DFT results

[r2SCAN+rVV10] alpha-cristobalite SiO2 (101) surface carrying 4.9 × 10¹⁴ single silanols/cm², band of the symmetric C-H stretch of CH3 bonded to C (mixed with the symmetric C-H stretch of CH2 bonded to C and N; 2 modes per cell) at the reacting site after the step O-H* + SiMe3(NEt2) → O-SiMe2(NEt2)* + CH4, 1.6 nm² cell (remark: such values missed their lab check in r2SCAN+rVV10; the product may have lower forms): harmonic wavenumber (intensity-weighted mean) = 3023 cm-1, anharmonic wavenumber (Morse estimate) = 2895 cm-1, harmonic wavenumber with D in place of H = 2174 cm-1